{"formula": "orthorhombic Pb₂SeS₃", "sg": "Fmm2", "xc": "hybrid DFT (HSE06)", "calculated band gap E_g [eV]": 0.46}